Calculated properties

| Compound | System | Functional | Remark | Initial-state Zn 1s binding-energy shift (relative to its element's mean in the defect-free film) [eV] | Initial-state Zn 1s binding-energy shift (relative to the same atom without the defect) [eV] |
|---|---|---|---|---|---|
| a-InGaZnO4 obtained at a quenching rate of 3 K ps⁻¹ | Zn atom (bonded to 4 O; 3.36 Å from the defect) at interstitial H (charge -1; as H on metal; nearest metals Zn at 1.6 Å, Zn at 1.8 Å, Ga at 3.0 Å, Zn at 3.4 Å and Zn at 3.4 Å) | r²SCAN | not checked against measurements; a learned potential made the glass; usually not the lowest form at this charge; includes a lasting rearrangement of the glass; without the cell's charged background, about 0.2 eV higher per unit of positive charge; with the core hole its sign may differ | 0.14 | 0.00 |